Computed values

In₃Y₂LaSe₆ (C2/m), C2/m ordered phase, 67% dissimilar pairs by PET-OMat-S (machine-learned potential) => volume 30.0 Å³/atom
hexagonal GaInO₃ (P6₃/mmc), +3.38% [11-20]/[0001] shear strain by DD-r2SCANH => calculated smallest direct gap 4.332 eV; vs observed: unstrained GaInO3 (β-Ga2O3 type, C2/m): band gap = 3.3 eV (approximate)
C₆H₅FN₂ (P-1), pressurized to 4.5 GPa by r2SCANh => calculated band gap 4.14 eV
BaPbO2 (P4/mmm) by DFT (LDA) => hole mass (harmonic mean over directions) 0.131 m_e, shear modulus (Hill average) 42.61 GPa, Young's modulus (Hill average) 111.7 GPa, elastic constant C11 147.8 GPa, elastic constant C12 86.23 GPa